Simulation summary

Task: estimate the PBEsol ΔSCF on r²SCAN+rVV10 geometries result for a surface Mo atom (bonded to O and 10 Mo, and to 2 F of the adsorbate; 1.1 Å below the adsorbate-free surface's top heavy atom) beside reacted ClF3 (split into Cl (on Mo) and 3 × F (on Mo)) on 0.5 ML O(3-fold hollow)/Mo(110)-(2×1) (adsorbed at a surface density of 0.89 × 10¹⁴ per cm²) (remark: its lab check passed, but had no case like this; other products may be lower).
Answer: E_B(Mo 3d5/2) (E_F = 0, calibrated to one experimental line) 228.51 eV and Mo 3d5/2 core-level shift with respect to the substrate line 0.61 eV